First-principles data

At the GGA-PBE level, a neutral N vacancy (site 4 of 4) in CrMoN2 in P3m1 (32-atom cell, from the pure elements) (remark: doubtful: it includes the strain energy of another functional's geometry) shows a formation energy of 0.98 eV.